rev-vdW-DF2 predicts that the reaction RhCl(PF3)2* → Rh(PF3)2* + Cl* on Rh(111) precovered with 11.4 Al per nm² (1.57 nm² cell) (remark: this method missed its lab check on clean surfaces' barriers; the surface itself rearranges; the layer rearranges into a lower form than its reference; an adsorbed state may be short-lived; it may split as it lands; counts from the reactant's rearranged layer; the top may be too high, as its layer is in a higher form than the reactant's; the search may have missed a lower arrangement of the layer) has a barrier height from the adsorbed reactant to the transition state of 0.07 eV.
optB88-vdW//rev-vdW-DF2 gives the dissociation of adsorbed N2H4 into 2 adsorbed NH2 on Ru(10-15) at a Cp precoverage of 1.8 nm⁻² (surface cell area 1.69 nm²) (remark: the same calculation in rev-vdW-DF2 missed its lab check on clean surfaces' barriers) a barrier height from the adsorbed reactant to the transition state of 0.19 eV and a reverse barrier height, Eb,rev, from products at infinite separation on the surface of 2.63 eV.